When the reaction HfI4(g) + 7/3 SiH3CH3(g) → HfSi(s) + 4/3 SiI3CH3(g) + 3 H2(g) + CH4(g) is calculated with rev-vdW-DF2 (remark: this method missed its lab check, putting depositions too far uphill), the electronic reaction energy is -0.04 eV, the reaction free energy with each gas at 1 bar (200 °C) is -0.87 eV, the reaction free energy with each gas at 1 bar (300 °C) is -1.03 eV and the reaction free energy with each gas at 1 bar (400 °C) is -1.20 eV.
We ran r2SCAN molecular dynamics on the recoil ejection of Hf from the surface of a-HfO₂, initially bare, with O swapped for 2 Cl at 0.8 nm⁻² (kick along the outward normal to the Hf atom, which has 5 Hf-O and 1 Hf-Cl bonds to the surface and lies 1.50 Å below the highest atom, 1.19 nm² cell at 0 K, one trajectory after a recoil of 18.69 eV, the departing fragment being the kicked atoms with any ligands that hung on them, less any that have broken away) (remark: a learned potential made the glass) and found that its force pulling the departing fragment back (at 13.25 fs) is 5.65 eV/Å, its force pulling the departing fragment back (at 24.26 fs) is 5.41 eV/Å, its force pulling the departing fragment back (at 38.77 fs) is 4.55 eV/Å, its force pulling the departing fragment back (at 52.04 fs) is 2.00 eV/Å, its force pulling the departing fragment back (at 68.91 fs) is 5.47 eV/Å and its force pulling the departing fragment back (at 86.86 fs) is 8.68 eV/Å.
When the band of the antisymmetric deformation of SiH3 bonded to Si (4 modes per cell) at the reacting site after the step Si2H6(g) → SiH3* + SiH3* (at the two atoms of one dimer (bare Si and bare Si)) on otherwise H-covered Si0.75Ge0.25(001)-2×1 (2.4 nm² cell) is calculated with rev-vdW-DF2 (remark: the product may have lower forms), the harmonic wavenumber (intensity-weighted mean) is 904 cm-1.
We ran DD-RSH-CAM on a Cr-on-Si substitution in CN₄Si₂ (#41) (remark: less sure for a partly filled d or f shell; a charge may not be stable; the carriers may be the host's own; this method missed its lab check) and found that its transition level above valence band (+2/+1) is 0.21 eV, its transition level below conduction band (+2/+1) is 7.25 eV, its transition level above valence band (-2/-4) is 7.42 eV and its transition level below conduction band (-2/-4) is 0.04 eV.
We ran PBEsol on r2SCAN geometries on Be migration by the vacancy mechanism in TiTaN2 (I41/amd) (an ordered alloy, on N's site, paired with a vacancy of N) (remark: not checked against measurements) and found that its solute-vacancy binding energy (positive if they attract) is 0.74 eV.
When a defect pair of an interstitial Li atom and a Cd-on-Ga substitution in GaN (in its lowest form at each charge) is calculated with HSE06 (remark: not checked against measurements), the relaxation volume (charge +1, Fermi level at the valence band top) is 12.9 Å³, the relaxation volume (charge +1, Fermi level at the conduction band bottom) is 19.0 Å³, the slope of the formation energy with tensile biaxial strain in the (001) plane (charge +1, Fermi level at the valence band top) is -231 meV/%, the slope of the formation energy with tensile strain under uniaxial stress along [100] (charge +1, Fermi level at the valence band top, minimum over orientations) is -97 meV/% and the slope of the formation energy with tensile strain under uniaxial stress along [100] (charge +1, Fermi level at the valence band top, maximum over orientations) is -69 meV/%.
We ran r2SCAN ΔSCF on r2SCAN+rVV10 geometries on a surface O atom (bonded to O and 3 La; 2.7 Å below the adsorbate-free surface's top heavy atom) beside reacted XeF2 (split into Xe (with no bond to the surface) and 2 × F (on La)) on hydroxylated h-La₂O₃(0001) with 10.0 OH nm⁻² (coverage 0.83 per nm²) (remark: its lab check passed, but had no case like this; one of several forms of this termination; the surface is metastable, as it has a lower form; other products may be lower; a little less sure, as it converged slowly) and found that its core-level O 1s binding energy (from the vacuum level of the adsorbate-free surface, calibrated to one measured line) is 534.99 eV.
We ran r²SCAN on an O atom (bonded to 1 Ga and 3 Zn; 3.99 Å from the defect) at an O vacancy (charge 0; the missing O was bonded to 3 Ga; nearest metals Ga at 1.4 Å, Ga at 1.7 Å, Ga at 2.4 Å, Zn at 3.4 Å and Zn at 3.7 Å) in amorphous Ga-Zn oxide (Ga:Zn = 1:2) (remark: such values missed their lab check; a learned potential made the glass; includes a lasting rearrangement of the glass) and found that its quadrupole coupling C_Q of ¹⁷O is -3.08 MHz and its field-gradient asymmetry η is 0.56.